crystal; symmetry; functional; remark; enthalpy of mixing ΔH_mix from the C2/m end members ScCl2Br and LuCl2Br [meV per atom]
LuScCl4Br2; C2; Hartree-Fock; doubtful: it includes the strain energy of another functional's geometry; 0.554